Computed values

At the GFN1-xTB (tight binding) level, ordered Ge₀.₂Si₀.₈ (C2) shows a volume of 22.4 Å³/atom.
According to PET-OMat-S (machine-learned potential), SrRu2As2 (I4/mmm) has a volume of 20.2 Å³/atom.
According to EAM (force field), WCoMo2 (C2/m) has a volume of 15.1 Å³/atom.
At the GGA-PBE level, FePb₂TaO₆ (Fm-3m) shows a volume of 13.2 Å³/atom.